{"compound": "CH* on I-precovered Ru(0001), 5.9 I nm⁻²", "system": "1.02 nm² cell", "method": "rev-vdW-DF2", "remark": "this method missed its lab check on clean surfaces", "formation energy with CH4(g) and H2(g) as reference states [eV]": 0.93, "shift in adsorption energy vs. the clean surface (positive if weaker) [eV]": 0.50}
{"compound": "AlCp adsorbed on Al-terminated θ-CuAl2(001)", "method": "r²SCAN+rVV10//rev-vdW-DF2", "remark": "the same calculation in rev-vdW-DF2 missed its lab check", "formation energy (against AlCp(g)) [eV]": -1.55, "ΔEf (vs. Al(s), CH4(g), H2(g)) [eV]": 6.19}
{"compound": "atomic C adsorbed on Si-terminated C49-TiSi2(021) (axes a < c < b)", "method": "optB88-vdW//rev-vdW-DF2", "remark": "the same calculation in rev-vdW-DF2 missed its lab check", "formation energy with CH4(g) and H2(g) as reference states [eV]": 1.21}
{"compound": "SiHF2 on the (321) surface of molybdenum", "method": "RPBE//rev-vdW-DF2", "remark": "the same calculation in rev-vdW-DF2 missed its lab check", "ΔEf (vs. HF(g), SiH4(g), H2(g)) [eV]": -3.66}
{"compound": "CH2NC(CH3)NC on the (0001) surface of cobalt", "method": "rev-vdW-DF2", "remark": "this method missed its lab check", "ΔEf (vs. CH4(g), NH3(g), H2(g)) [eV]": 4.86}
{"compound": "an interstitial N2 molecule in amorphous In-Ga-Zn oxide (In:Ga:Zn = 1:1:2)", "system": "at a site beside a void where it rests at charge 0 as an N2 molecule, with N bonded to no metal, and N bonded to Zn at 2.31 Å, Fermi level at the conduction band minimum, against N2 gas", "method": "DD-PBE0", "remark": "a learned potential made the glass; not checked against measurements; without dispersion; one site in one model", "E_f (q = 0) [eV]": 0.85}
{"compound": "F_O in amorphous In-Ga oxide (In:Ga = 1:2)", "system": "at an O site originally bonded to Ga at 1.83 Å, In at 2.06 Å, In at 2.15 Å, Fermi level at the conduction band minimum, against ½F2 and ½O2", "method": "HSE06 (relaxed in HSE06)", "remark": "a learned potential made the glass; not checked against measurements; one site in one model", "E_f (q = +1) [eV]": -0.07, "E_f (q = -1) [eV]": -0.11}
{"compound": "ring-C6 adsorbed on Ni/Si-terminated NiSi(111)", "system": "ring-C6: a ring of bare carbon atoms", "method": "RPBE//rev-vdW-DF2", "remark": "the same calculation in rev-vdW-DF2 missed its lab check; the surface itself rearranges", "formation energy with CH4(g) and H2(g) as reference states [eV]": 12.11}
{"compound": "V_O near the interfaces of a Hf0.5Zr0.5O2/SiO2 bilayer on Si(001)", "system": "4.7 Å into the amorphous Hf0.5Zr0.5O2 from interface 3, the second interface of SiO2 with Hf0.5Zr0.5O2, at a site bonded to 2 Hf + 1 Zr, Fermi level at the VBM of Si, against O2 molecules", "method": "HISS", "remark": "one site in one model; includes a wider rearrangement of the stack; not converged with the cell's size; a lower structure may be missing; not checked against measurements", "E_f (q = +2) [eV]": 4.42}
{"compound": "cyclo[CH2CHCHCHCHCH](ads) on Si-terminated MoSi2(10-11) (hexagonal phase)", "method": "optB88-vdW//rev-vdW-DF2", "remark": "the same calculation in rev-vdW-DF2 missed its lab check", "formation energy with CH4(g) and H2(g) as reference states [eV]": 5.75}
{"compound": "CH3N(C)CH2CH(CH2)O on the (111) surface of nickel", "method": "rev-vdW-DF2", "remark": "this method missed its lab check", "formation energy w.r.t. CH4(g) + NH3(g) + H2O(g) + H2(g) [eV]": 5.00}
{"compound": "Al(CH3)3F adsorbed on the Al/Ir-terminated IrAl(110) surface", "method": "optB88-vdW//rev-vdW-DF2", "remark": "the same calculation in rev-vdW-DF2 missed its lab check", "energy of formation from Al(s), CH4(g), HF(g) and H2(g) [eV]": -1.37}
{"compound": "fluorine incorporated in place of oxygen in the amorphous InGaZnO4 network", "system": "at an O site originally bonded to Ga at 1.89 Å, Zn at 2.07 Å, In at 2.13 Å, Zn at 2.15 Å, Fermi level at the conduction band minimum, against ½F2 and ½O2", "method": "HSE06 (relaxed in HSE06)", "remark": "a learned potential made the glass; not checked against measurements; one site in one model; includes a lasting rearrangement of the glass", "E_f (q = -1) [eV]": 0.15}
{"compound": "Al(C2H5)3Cl on the Al-terminated (110) surface of Al3Ta", "method": "rev-vdW-DF2", "remark": "this method missed its lab check", "energy of formation from Al(s), CH4(g), HCl(g) and H2(g) [eV]": 1.66}
{"compound": "oxygen interstitial defect in a-In-Zn-O, In/Zn = 2/1", "system": "at a site where it rests at charge 0 as a peroxide ion, with O bonded to In at 2.20 Å, In at 2.26 Å, and O bonded to In at 2.18 Å, In at 2.26 Å, In at 2.31 Å, Fermi level at the conduction band minimum, against ½O2", "method": "HISS", "remark": "a learned potential made the glass; not checked against measurements, and a related check on crystals missed; one site in one model", "E_f (q = 0) [eV]": 0.47, "E_f (q = -2) [eV]": -0.86}
{"compound": "oxygen interstitial defect in a-In-Zn-O, In/Zn = 5/1", "system": "at a site where it rests at charge 0 as a peroxide ion, with O bonded to In at 2.24 Å, In at 2.26 Å, In at 2.48 Å, and O bonded to Zn at 1.99 Å, In at 2.16 Å, In at 2.47 Å, Fermi level at the conduction band minimum, against ½O2", "method": "HSE06", "remark": "a learned potential made the glass; not checked against measurements, and a related check on crystals missed; a single hole may be bound too weakly; one site in one model; a lower form of another sort isn't counted", "E_f (q = -1) [eV]": 0.66}
{"compound": "chlorine interstitial defect in a-Ga-Zn-O, Ga/Zn = 1/1", "system": "at a site where it rests at charge -1 as a chloride ion, with Cl bonded to Zn at 2.26 Å, Zn at 2.38 Å, Ga at 2.67 Å, Fermi level at the conduction band minimum, against ½Cl2", "method": "r2SCAN", "remark": "a learned potential made the glass; not checked against measurements; one site in one model", "E_f (q = -1) [eV]": -0.92}
{"compound": "HCO* on Cl-precovered Rh(111), 6.0 Cl nm⁻²", "system": "1.01 nm² cell", "method": "r²SCAN+rVV10//rev-vdW-DF2", "remark": "the same calculation in rev-vdW-DF2 missed its lab check on clean surfaces; the slab's lower magnetic state isn't used", "ΔEf (vs. CH4(g), H2O(g), H2(g)) [eV]": 1.59}
{"compound": "interstitial H near the interface of amorphous Al2O3 on amorphous InGaZnO4", "system": "4.5 Å into the amorphous InGaZnO4 from interface 1, bonded to 1 O at charge +1, bonded to 1 Ga at charge -1, Fermi level at the VBM of amorphous InGaZnO4, against H2 molecules", "method": "r2SCAN", "remark": "one site in one model; not checked against measurements", "E_f (q = -1) [eV]": 2.28}
{"compound": "SiC adsorbed on Ir(211)", "method": "optB88-vdW//rev-vdW-DF2", "remark": "the same calculation in rev-vdW-DF2 missed its lab check", "ΔEf (vs. CH4(g), SiH4(g), H2(g)) [eV]": -0.05}
{"compound": "O-site vacancy in amorphous quaternary In–Ga–Zn–O, In:Ga:Zn = 5:1:6", "system": "mean over 3 sites with 1 In + 3 Zn around the O site, Fermi level at the conduction band minimum, against ½O2", "method": "HSE06", "remark": "a learned potential made the glass; not checked against measurements", "E_f (q = +2) [eV]": 2.97}
{"compound": "Cl_O in amorphous Ga-Zn oxide (Ga:Zn = 1:5)", "system": "at an O site originally bonded to Zn at 1.90 Å, Zn at 1.95 Å, Zn at 1.99 Å, Zn at 2.06 Å, Fermi level at the conduction band minimum, against ½Cl2 and ½O2", "method": "DD-PBE0", "remark": "a learned potential made the glass; not checked against measurements; one site in one model; includes a lasting rearrangement of the glass", "E_f (q = -1) [eV]": 2.40}
{"compound": "N_O defect in a-In-Ga-Zn-O with a cation ratio of In:Ga:Zn = 1:1:4", "system": "at an O site originally bonded to Ga at 1.84 Å, Zn at 1.99 Å, In at 2.18 Å, Zn at 2.25 Å, Fermi level at the conduction band minimum, against ½N2 and ½O2", "method": "HSE06 (relaxed in HSE06)", "remark": "a learned potential made the glass; not checked against measurements, and a related check on crystals missed; one site in one model", "E_f (q = +1) [eV]": 5.99, "E_f (q = 0) [eV]": 4.70, "E_f (q = -1) [eV]": 3.66}
{"compound": "F_O in amorphous In-Ga oxide (In:Ga = 3:1)", "system": "at an O site originally bonded to Ga at 1.95 Å, In at 2.14 Å, In at 2.26 Å, In at 2.45 Å, Fermi level at the conduction band minimum, against ½F2 and ½O2", "method": "HISS", "remark": "a learned potential made the glass; not checked against measurements; one site in one model; includes a lasting rearrangement of the glass", "E_f (q = -1) [eV]": 2.15}